First-principles data

Formula & Symmetry & Case & Functional & E$_{vac}$ − E$_{F}$ [eV] \\
\hline
A15 Mo$_{3}$Ga & - & (110) facet, terminated by half a layer of Ga over Mo & DFT-r2SCAN & 4.60 \\
Y$_{6}$P$_{2}$TeSe$_{3}$ & C2/m & (11-2) facet, terminated by Y$_{6}$P$_{2}$TeSe$_{3}$ over Y$_{6}$P$_{2}$TeSe$_{3}$ & DFT-r2SCAN & 2.66 \\
Ti$_{3}$MoN$_{4}$ & Pm-3m & (310) facet, terminated by TiMoN$_{2}$ over Ti$_{2}$N$_{2}$ & DFT-r2SCAN & 3.47 \\
Heusler Rh2CuSn & Fm-3m & (100) surface, ending in CuSn over 2 Rh & DFT-r2SCAN & 3.89 \\
Sc$_{4}$ZrN$_{5}$ & Immm & (001) facet, terminated by half a layer of ZrN over ScN & DFT-r2SCAN & 1.93 \\
YbNi4Cd & F-43m & (100) surface, ending in half a plane of Cd over 2 Ni & DFT-r2SCAN & 4.27 \\
Ca5Pt2 & C2/c & (100) surface, ending in Ca over Pt & DFT-r2SCAN & 2.65 \\
BaAu$_{2}$Sb$_{2}$ & P2$_{1}$/m & (001) facet, terminated by Au over 2 Sb & r²SCAN+rVV10 & 4.49 \\